Simulation summary

We ran PBEsol on r²SCAN+rVV10 geometries on BaTiO3 (perovskite, 8 f.u. cell, 4 Na in place of Ba, 4 Nb in place of Ti) (single quasirandom supercell relaxed to zero stress, Cc, pseudocubic axes ordered a ≤ b ≤ c) (remark: this method missed its lab check) and found that its electronic dielectric constant along a is 5.83, its high-frequency relative permittivity ε_∞ in the b direction is 5.60 and its ε_∞ along c is 5.60.
We ran LDA on a SrZrO3/BaZrO3 superlattice (perovskite structure, (110) orientation) (1/1 periodicity in cation planes, stress-free P42mc structure, pseudocubic frame with a ≤ b) (remark: the same calculation in PBEsol on the r2SCAN+rVV10 structure missed its lab check) and found that its electronic dielectric constant along a is 4.80, its high-frequency relative permittivity ε_∞ in the b direction is 4.80 and its ε_∞ along c is 4.83.